First-principles data

formula & symmetry & method & result \\
\hline
hexagonal Ac1 Ag1 Hg1 & P$\bar{6}$m2 & r2SCAN & quadrupole coupling size (Hg) 361 MHz; highest NQR line (Hg) 181 MHz \\
tetragonal Au1 Rh4 Sn3 Sr2 & P$\bar{4}$m2 & r2SCAN & quadrupole coupling size (Au) 10.1 MHz; highest NQR line (Au) 5.05 MHz \\
orthorhombic Ir1 Rh1 W2 & Pmmm & r2SCAN & quadrupole coupling size (Ir) 131 MHz; highest NQR line (Ir) 67.3 MHz \\
tetragonal Au1 B2 Rh5 Sc2 & P4/mbm & r2SCAN & quadrupole coupling size (Au) 50.5 MHz; highest NQR line (Au) 25.2 MHz \\
tetragonal Cr3 Ir4 Ni1 & I4/mmm & r2SCAN & quadrupole coupling size (Ir) 180 MHz; highest NQR line (Ir) 89.9 MHz \\
Mg2Ir2Al & Immm & r2SCAN & quadrupole coupling size (Ir) 827 MHz; highest NQR line (Ir) 416 MHz \\
tetragonal Ag3 Al4 Au1 Ca2 & P$\bar{4}$m2 & r2SCAN & quadrupole coupling size (Au) 29.4 MHz; highest NQR line (Au) 14.7 MHz \\
triclinic O12 Os1 Pu3 Rb2 & P$\bar{1}$ & r2SCAN+U & quadrupole coupling size (Os) 291 MHz; highest NQR line (Os) 148 MHz \\
orthorhombic Be1 Gd2 Ir2 & Immm & r2SCAN & quadrupole coupling size (Ir) 798 MHz; highest NQR line (Ir) 416 MHz \\
orthorhombic Au2 Pd1 Zn8 & Imm2 & r2SCAN & quadrupole coupling size (Au) 157 MHz; highest NQR line (Au) 90.2 MHz \\
triclinic Au1 Br6 Mn1 Na2 & P1 & r2SCAN+U+rVV10 & quadrupole coupling size (Au) 396 MHz; highest NQR line (Au) 200 MHz \\
LaSc2Zr & R3m & r2SCAN & quadrupole coupling size (Zr) 45.0 MHz; highest NQR line (Zr) 13.5 MHz \\
monoclinic Ca8 Ni1 Zn2 & C2/m & r2SCAN & quadrupole coupling size (Zn) 4.53 MHz; highest NQR line (Zn) 1.32 MHz \\
tetragonal Cu1 Hf1 Ir2 & P4/mmm & r2SCAN & quadrupole coupling size (Ir) 242 MHz; highest NQR line (Ir) 131 MHz \\
monoclinic Au1 Br4 Cs1 & C2/c & r2SCAN+rVV10 & quadrupole coupling size (Au) 59.2 MHz; highest NQR line (Au) 31.1 MHz \\
rhombohedral Ag2 Cl6 Ir1 Tl1 & R$\bar{3}$ & r2SCAN+rVV10 & quadrupole coupling size (Ir) 0.406 MHz; highest NQR line (Ir) 0.203 MHz \\